The reaction Ga-O-H* + TiCl4 → Ga-O-TiCl3* + HCl (next cycle's ligand exchange; following O-H* + GaMe3 → O-GaMe2* + CH4 and then O-GaMe2* + H2O → O-GaMe(OH)* + CH4 and then O-GaMe(OH)* + H2O → O-Ga(OH)2* + CH4; the grafted Ga is bonded to one O and one OH of the surface) on low-cristobalite SiO2(101) carrying 4.9 single (Q³) SiOH groups per 100 Å² (1.63 nm² cell) was studied in r²SCAN+rVV10 (remark: the starting surface has a lower form), where its slab HOMO energy vs. vacuum before reaction equals -7.76 eV, its energy of the slab's lowest unoccupied state relative to the vacuum level before reaction equals -1.70 eV and its change in outward electric dipole moment per cell on forming the activated complex from the unreacted surface equals -0.31 e Å.

A Ga atom (bonded to 5 O; to 6 O without the defect; 2.70 Å from the defect) at interstitial H (charge -1; as a hydroxyl; nearest metals Ga at 2.4 Å, Ga at 2.5 Å, In at 2.6 Å, Ga at 2.7 Å and In at 2.9 Å) in amorphous In-Ga-Zn oxide (In:Ga:Zn = 2:3:1) was studied in r²SCAN (remark: not checked against measurements; a learned potential made the glass; it may ionize in a larger cell; metals trap two of the electrons, and in HSE06 such forms are almost never as stable as charge +1; without the cell's charged background, about 0.2 eV higher per unit of positive charge; with the core hole its sign may differ), where its initial-state gallium 1s core-electron binding energy minus its mean value in the film without defects equals 0.11 eV and its Ga 1s binding energy shift in the initial-state approximation, relative to the same atom without the defect equals 0.26 eV.

Within r²SCAN ΔSCF on r²SCAN+rVV10 geometries, a C atom (bonded to H and 2 C, and to Ru of the surface; C-C 1.45 to 1.53 Å, C-surface Ru 2.18 Å; one of 2 alike) of intact adsorbed CpH on Ru(0001) slab with an ordered (2×2) overlayer of O adatoms in threefold hcp positions (¼ monolayer) (coverage 0.99 per nm²) (remark: its lab check passed, but had no case like this; a bond of the surface opens) is found to have a C 1s binding energy (referenced to the Fermi level, calibrated to one measured line) of 283.48 eV.

Within r²SCAN, a Si dangling bond (backed by three N) with added F near the interface of Si3N4 on GaN(1-100) (5.0 Å into the amorphous Si3N4 from interface 2) (remark: one site in one model; the site was built around H, so may be tight; a lower structure may be missing; not checked against measurements) is found to have a dissociation energy for release of a free F atom, defect charge q = 0 in both initial and final states of 6.34 eV, an E_bind(F) (relative to the isolated atom, ε_F at the VBM of GaN, positive if exothermic) of 3.46 eV, a F binding energy relative to the gas-phase atom (positive when bound, E_F midway between the VBM and CBM of GaN) of 4.64 eV and a binding energy relative to an isolated F atom with the Fermi level at the conduction band minimum of GaN (positive = bound) of 5.83 eV.

A C atom (in C2H6N; bonded to 3 H and N; one of 2 alike) of the adsorbed product of the step Ti(NMe2)4 → Ti(NMe2)3* + NMe2* on bare Cu(111) (coverage 1.14 per nm²) was studied in r²SCAN ΔSCF on r²SCAN+rVV10 geometries (remark: not checked against measurements; the product may have lower forms), where its core-level C 1s binding-energy shift (relative to C bonded to 3 H and N in gaseous Ti(NMe2)4, a mean over 8 such atoms, after adding the adsorbate-free surface's work function) equals -0.83 eV, its initial-state part of the C 1s shift (relative to C bonded to 3 H and N in gaseous Ti(NMe2)4, a mean over 8 such atoms, after adding the adsorbate-free surface's work function) equals 1.40 eV and its final-state (screening) part of the C 1s shift (relative to C bonded to 3 H and N in gaseous Ti(NMe2)4, a mean over 8 such atoms, after adding the adsorbate-free surface's work function) equals -2.23 eV.

the Pt_Si–H complex near the Si(001)/SiO2 interface (3.6 Å into the Si from interface 1) was studied in HSE (remark: one site in one model; this method missed its lab check), where its isotropic HFCC (195Pt) of the atom with the largest spin population, charge state 0 equals -303.8 MHz.

the gas-phase dissociation Mo(EtCp) → Mo + EtCp was studied in CCSD(T)//ωB97X-D3(BJ) (remark: not checked against measurements), where its energy required to break the bond at T = 0 K equals 2.30 eV.

Within r²SCAN molecular dynamics, the gallium recoil atom in GaInAs2 (CuAu-ordered zinc blende structure, bonded to 4 As, 144-atom cell at 0 K, kicked along [0.33 -1 -0.5], 25° from pointing at a bonded neighbour, on a line that passes 1.0 Å from the As atom 2.3 Å ahead) is found to have a maximum kinetic energy of any atom other than the PKA at a recoil energy of 6.91 eV of 3.0 eV, a maximum kinetic energy of any atom other than the PKA at a recoil energy of 8.29 eV of 3.7 eV, a maximum kinetic energy of any atom other than the PKA at a recoil energy of 9.95 eV of 4.4 eV, a maximum kinetic energy of any atom other than the PKA at a recoil energy of 10.9 eV of 4.8 eV, a maximum kinetic energy of any atom other than the PKA at a recoil energy of 11.9 eV of 5.2 eV and a maximum kinetic energy of any atom other than the PKA at a recoil energy of 14.3 eV of 6.2 eV.

An O atom (bonded to 3 In and 1 Ga; 3.18 Å from the defect) at an O vacancy holding one H (charge +1; as H on metal; the missing O was bonded to 3 In; nearest metals In at 2.1 Å, In at 2.2 Å, In at 2.9 Å, In at 3.7 Å and In at 3.7 Å) in amorphous InGaZnO_x (In/Ga/Zn molar ratio 4/1/1) was studied in r²SCAN (remark: such values missed their lab check; a learned potential made the glass), where its ¹⁷O C_Q equals -3.09 MHz and its EFG asymmetry parameter η equals 0.77.

Within rev-vdW-DF2//r²SCAN+rVV10, the reaction O-TiF3* + H2O → O-TiF2(OH)* + HF (co-reactant's ligand exchange; following O-H* + TiF4 → O-TiF3* + HF; the grafted Ti is bonded to one O and one OH of the surface) on hydroxylated anatase TiO2(001), OH_t density = 4.7 nm⁻² (t = terminal) (1.28 nm² cell) (remark: not checked against measurements) is found to have an adsorption energy prior to reaction, negative for binding of -0.58 eV, an energy of reaction between isolated reactants and isolated products of 0.44 eV, an energy of the separated products relative to the separated reactants, at the best site found of 0.20 eV, an E_rxn with the gaseous product still adsorbed, relative to the separated reactants of 0.07 eV and an E_des (product) of 0.37 eV.

Within GGA-PBEsol, wurtzite GaN with Ca on 16.7% of the cation sites and Ti on 16.7% of the cation sites ((0001) film at +2% biaxial strain, one quasi-random Ga32Ca8Ti8N48 cell, uniform polarization reversal through the layered hexagonal structure) (remark: not checked against measurements) is found to have an energy barrier for polarization reversal of 261.9 meV per formula unit, an end-point energy difference of the switching path (final minus initial) at fixed dopant arrangement of 1.7 meV per formula unit and a P_s = ΔP/2 along the c axis of 111.8 μC/cm2.

Within ωB97M-V/SMD//B3LYP-D4, the aqueous cleavage of the B-O bond of B(OH)2-OSi(OH)3 (a cluster model of borosilicate glass) by acid hydrolysis with H3O⁺ (6 further explicit waters, etchant at 1 mol/L, an alternative to the lowest path found, associative path) (remark: this method missed its lab check; probably too high, as the hydronium must stay beside the bond) is found to have a Δ‡G at 25 °C (greatest increase from the reactants or any preceding local minimum) of 57.1 kJ mol⁻¹.

Within DD-RSH-CAM, interstitial F in orthorhombic Sb2Se3 (space group Pnma) (remark: a lower state may be missing; this method missed its lab check) is found to have a highest thermodynamically stable charge state of 1 e and a minimum stable charge q_min of -1 e.

a silicon monovacancy near the interface of Si3N4 with the (001) face of silicon (9.3 Å into the Si from interface 1, at a site bonded to 4 Si, Fermi level at the VBM of Si, against Si) was studied in r²SCAN (remark: one site in one model; the defect moves or rebonds away from this site; the carrier is trapped on other atoms nearby; not checked against measurements), where its E_form(q = -2) equals 5.08 eV.

The reaction HCl(g) → HCl(surface, split or whole) on GaN(10-10) passivated by one NH2 on each outermost Ga and one H on each outermost N, with 1.0 HCl per nm² adsorbed (0.99 nm² cell) was studied in rev-vdW-DF2//r²SCAN+rVV10 (remark: not checked against measurements), where its integral reaction energy at this coverage, averaged from zero coverage equals -1.52 eV.

Within r²SCAN+rVV10 on rev-vdW-DF2 geometries, an ordered monolayer of the carboxylic acid C11H5F17O2 (R-COOH → RCOO* + H*, R = 1H,1H,2H,2H-perfluorodecyl, H* on a surface anion) on adsorbate-free β-phase Ga2O3(010) (2.91 molecules per nm², 2 per cell) (remark: not checked against measurements; the uncoated surface has a lower, rebuilt form) is found to have a per-molecule reaction energy ΔE_r (from the uncoated surface and gaseous reactant, ΔE_r < 0 favorable) of -3.69 eV.

the reaction AlCl3* → AlCl2* + Cl* on Al/Ir-terminated IrAl(110) precovered with 7.8 Cl per nm² (1.02 nm² cell) was studied in optB88-vdW//rev-vdW-DF2 (remark: the same calculation in rev-vdW-DF2 missed its lab check on clean surfaces' barriers; the layer rearranges into a higher form than its reference, and a lower one may exist; only an estimate, as no saddle converged), where its transition-state level on the energy profile, with the gas-phase reactant as zero equals 1.38 eV.

A Si atom occupying a Zn lattice site in ZnInGaO4 (IGZO) (space group R3m) (ordered model, charge +2, no free-carrier scattering, 1e20 defects/cm³, 300 K, relaxation-time approximation) was studied in HSE06 (partly with r²SCAN force constants) + T-matrix and Boltzmann transport (remark: the same calculation in r2SCAN missed its lab check on dopants that give free carriers; the defect's scattering is probably a little low; the real, disordered material conducts heat much less well), where its mean free path below which phonons carry 50% of the heat equals 200 nm.

Mn diffusing by the vacancy mechanism in Nb4N3 (space group I4/mmm) (on Nb's site, paired with a vacancy of Nb) was studied in r²SCAN (remark: not checked against measurements; activation energies built on it missed their lab check), where its migration barrier within the (001) plane equals 3.49 eV, its E_m (3D), upper bound equals 4.16 eV and its highest saddle-point energy for solute jumps, relative to the most stable solute–vacancy pair equals 1.17 eV.

the reaction Si2Cl6* → 2 SiCl3* on Si-terminated CoSi2(111) precovered with 8.1 Cl per nm² (1.12 nm² cell) was studied in harmonic transition-state theory on r²SCAN+rVV10//rev-vdW-DF2 (remark: the same calculation in rev-vdW-DF2 missed its lab check on clean surfaces' barriers; the barrier may be too high, as the path starts above the reactants' lowest state; the layer rearranges into a higher form than its reference, and a lower one may exist; only an estimate, as no saddle converged; may be too fast, as any rise to the separated fragments isn't counted; further bonds break past the saddle), where its log10 of the unblocked reaction probability per gas-surface encounter at 300 °C (no blocking by the layer) equals -56.1.

Within DFT-LDA, 4L GaS (AbbA/CaaC/AbbA/BaaB) (sites lettered from the bottom, anions in capitals) (remark: not checked against measurements) is found to have an E_VBM − E_vac (top side) of -5.815 eV and an E_C − E_vac,top of -4.209 eV.

gaseous ZrCl3(StBu) (name: (tert-butanethiolato)trichlorozirconium) was studied in G0W0@ωB97X-D3(BJ)//ωB97X-D3(BJ) (remark: not checked against measurements), where its binding energy of occupied level 7, counted from the highest, with levels of like energy grouped equals 12.6 eV, its binding energy of occupied level 8, counted from the highest, with levels of like energy grouped equals 12.6 eV, its binding energy of occupied level 9, counted from the highest, with levels of like energy grouped equals 13.0 eV, its binding energy of occupied level 10, counted from the highest, with levels of like energy grouped equals 13.3 eV, its binding energy of occupied level 11, counted from the highest, with levels of like energy grouped equals 13.7 eV and its binding energy of occupied level 12, counted from the highest, with levels of like energy grouped equals 14.5 eV.

A C atom occupying an O lattice site in ferroelectric orthorhombic hafnium dioxide (on the O site with 4 Hf neighbours at a mean 2.18 Å, net spin 1 μB at charge -1 and 0 μB at charge -2) was studied in HSE (remark: such values missed their lab check), where its ΔE_rel at q = -1, initial geometry q = -2 equals 1.05 eV, its electron–phonon coupling strength (Huang–Rhys factor) in charge state -1, from the geometry of charge state -2 equals 32, its effective vibrational quantum ħΩ at charge -1 along the generalized coordinate Q between charge states -1 and -2 equals 26 meV, its ΔE_rel at q = -2, initial geometry q = -1 equals 1.08 eV, its electron–phonon coupling strength (Huang–Rhys factor) in charge state -2, from the geometry of charge state -1 equals 32 and its effective vibrational quantum ħΩ at charge -2 along the generalized coordinate Q between charge states -1 and -2 equals 27 meV.

The etch reaction MgO(s) + 2 HCl(g) + THF(g) → MgCl2(THF)(g) + H2O(g) of MgO (bulk) (space group Fm-3m) was studied in rev-vdW-DF2//r²SCAN+rVV10 (remark: only r2SCAN+rVV10 has a lab check's verdict), where its overall reaction energy per atom removed equals 0.07 eV.